Task: estimate the r²SCAN result for wurtzite Al0.67Sc0.33N with Ga on 8.33% of the cation sites ((0001) film at -2% biaxial strain, one quasi-random Al28Sc16Ga4N48 cell, uniform polarization reversal through the layered hexagonal structure) (remark: the same calculation in r2SCAN+rVV10 missed its lab check; real films switch at far lower fields).
Answer: Ec (intrinsic, max. path slope, forward) 31.7 MV/cm and intrinsic Ec from the steepest slope of the path (backward) 31.9 MV/cm

Q: What does r2SCAN+rVV10 give for polar orthorhombic (Pca21) ZrO2 with Ga on 6.25% of the cation sites and Nb on 6.25% of the cation sites (stress-free, one quasi-random Zr28Ga2Nb2O64 cell, uniform polarization reversal with the polar and spacer layers swapping roles) (remark: this method missed its lab check; another path to the same state is lower; real films switch at far lower fields)?
A: The Ec (intrinsic, max. path slope, forward) is 12.3 MV/cm and the intrinsic Ec from the steepest slope of the path (backward) is 9.8 MV/cm.

Task: estimate the GGA-PBEsol result for HfO2:Al (Pca2₁, Al on 6.25% of cation sites, 1.56% of O sites vacant for charge balance), dopants filling adjacent (010) cation planes in turn (stress-free, Hf30Al2O63 cell, uniform polarization reversal with oxygen crossing the cation planes, through Pbcm) (remark: the same calculation in r2SCAN+rVV10 missed its lab check; real films switch at far lower fields).
Answer: Ec (intrinsic, max. path slope, forward) 18.0 MV/cm and intrinsic Ec from the steepest slope of the path (backward) 18.3 MV/cm

Q: What does DFT-LDA give for polar orthorhombic (Pca21) HfO2 with 50% Zr on the cation sites, the dopants filling adjacent cation planes in turn, normal to the b axis (stress-free, Hf16Zr16O64 cell, uniform polarization reversal with the polar and spacer layers swapping roles) (remark: the same calculation in r2SCAN+rVV10 missed its lab check; another path to the same state is lower; real films switch at far lower fields)?
A: The Ec (intrinsic, max. path slope, forward) is 21.6 MV/cm and the intrinsic Ec from the steepest slope of the path (backward) is 21.8 MV/cm.

Task: estimate the GGA-PBEsol result for wurtzite Ga0.75Sc0.25N with La on 12.5% of the cation sites (stress-free, one quasi-random Ga30Sc12La6N48 cell, uniform polarization reversal through the layered hexagonal structure) (remark: the same calculation in r2SCAN+rVV10 missed its lab check; real films switch at far lower fields).
Answer: Ec (intrinsic, max. path slope, forward) 19.0 MV/cm and intrinsic Ec from the steepest slope of the path (backward) 20.3 MV/cm

Q: What does r²SCAN give for Hf0.5Zr0.5O2 in the polar orthorhombic Pca2_1 structure with Y replacing 6.25% and Sc replacing 6.25% of the cations, charge-balanced by vacancies on 3.12% of the O sites (stress-free, one quasi-random Hf14Zr14Y2Sc2O62 cell, uniform polarization reversal through the tetragonal structure) (remark: the same calculation in r2SCAN+rVV10 missed its lab check; the polar phase is strongly distorted; probably an upper bound; real films switch at far lower fields)?
A: The Ec (intrinsic, max. path slope, forward) is 5.9 MV/cm and the intrinsic Ec from the steepest slope of the path (backward) is 4.8 MV/cm.

Q: What does r²SCAN give for Sr-substituted polar orthorhombic HfO2 with Sr on 3.12% of cation sites and 1.56% of the O sites vacant to compensate it ((001) film at -1% biaxial strain, one quasi-random Hf31SrO63 cell, uniform polarization reversal with the polar and spacer layers swapping roles) (remark: the same calculation in r2SCAN+rVV10 missed its lab check; real films switch at far lower fields)?
A: The Ec (intrinsic, max. path slope, forward) is 15.7 MV/cm and the intrinsic Ec from the steepest slope of the path (backward) is 14.3 MV/cm.

Task: estimate the GGA-PBEsol result for GaN (wurtzite), Sc content 50% of cation sites ((0001) film at +3% biaxial strain, one quasi-random Ga24Sc24N48 cell, uniform polarization reversal through the layered hexagonal structure) (remark: the same calculation in r2SCAN+rVV10 missed its lab check; real films switch at far lower fields).
Answer: Ec (intrinsic, max. path slope, forward) 6.8 MV/cm and intrinsic Ec from the steepest slope of the path (backward) 6.7 MV/cm